LAK on r2SCAN geometries run on amorphous Ga-Zn-O with Ga:Zn = 1:1, Zn atom (neighbours O at 1.93, 1.99 and 2.06 Å; nearest metal Ga at 2.86 Å; 2.28 Å from the defect) with the most spin in its sphere at an O vacancy holding one H (charge 0; as H on metal; the missing O was bonded to 2 Ga and 1 Zn; nearest metals Ga at 1.7 Å, Ga at 1.9 Å, Zn at 2.3 Å, Zn at 3.0 Å and Zn at 3.3 Å) (remark: not checked against measurements; a learned potential made the glass; it may ionize in a larger cell; the isotropic part lacks core polarization; this form is never the stable one in HSE06) finished: isotropic value of the ⁶⁷Zn hyperfine A tensor = 354 MHz, smallest-magnitude ⁶⁷Zn A-tensor principal component = 342 MHz, principal value of A(⁶⁷Zn) with the second-largest magnitude = 344 MHz, ⁶⁷Zn hyperfine coupling Azz (largest-magnitude principal value) = 375 MHz